Bi4O3S3 (No. 9) was studied in hybrid DFT (HSE06), where its computed band gap equals 1.9 eV.